Computed values

crystal & symmetry & method & energy of formation [eV per atom] \\
\hline
platinum germanide Pt$_{3}$Ge & #63 & r2SCAN & -0.24 \\
Ag3In & I4/mmm & r2SCAN & -0.05 \\
silver rhodium vanadium sulfide Ag$_{2}$RhV$_{2}$S$_{6}$ & #2 & r2SCAN & -0.74 \\
C$_{13}$H$_{18}$N$_{4}$O$_{2}$ & #2 & r2SCAN+rVV10 & -0.16 \\
lithium silver magnesium chloride Li$_{2}$Ag$_{2}$MgCl$_{6}$ & #12 & r2SCAN & -1.56 \\
Sc3Zn2Al3 & Cmcm & r2SCAN & -0.44 \\
Ca-Mg-In-Ga compound Ca$_{3}$Mg$_{3}$InGa$_{2}$ & #189 & r2SCAN & -0.39 \\
Ir2SnGe & P21/c & r2SCAN & -0.32 \\
La$_{2}$Te$_{2}$S & #36 & r2SCAN+rVV10 & -2.07 \\
barium ruthenium rhenium oxide Ba$_{4}$RuRe$_{2}$O$_{12}$ & #166 & r2SCAN & -2.43 \\
silver aluminum sulfide Ag$_{3}$AlS$_{3}$ & #14 & r2SCAN & -0.53 \\
Y-Cu-Sn compound YCuSn & #129 & r2SCAN & -0.63 \\
Ba2Ag3AlGe4 & P-4m2 & r2SCAN & -0.34 \\
Ca-Fe-Al compound Ca$_{2}$Fe$_{3}$Al$_{9}$ & #15 & r2SCAN & -0.21 \\
cesium copper bismuth arsenide Cs$_{4}$Cu$_{2}$BiAs & #38 & r2SCAN+rVV10 & -0.40 \\
potassium mercury iron iodide KHgFe$_{2}$I$_{8}$ & #2 & r2SCAN+U+rVV10 & -0.48 \\
tantalum niobium carbide TaNb$_{2}$C$_{2}$ & #166 & r2SCAN & -0.65 \\
La-Rh-Al compound LaRh$_{2}$Al$_{3}$ & #63 & r2SCAN & -0.92 \\
Ni-Pt-Al compound Ni$_{3}$Pt$_{2}$Al$_{4}$ & #12 & r2SCAN & -0.75 \\
AgNiF4 & Cmmm & r2SCAN+U & -1.76 \\
Sc-V-Pt compound Sc$_{2}$VPt$_{9}$ & #123 & r2SCAN & -0.92 \\
lithium scandium uranium selenide Li$_{3}$ScU$_{2}$Se$_{6}$ & #12 & r2SCAN & -1.65 \\
Tl2InUTe4 & P2/m & r2SCAN+rVV10 & -0.60 \\
CaScIn & Pnma & r2SCAN & -0.42 \\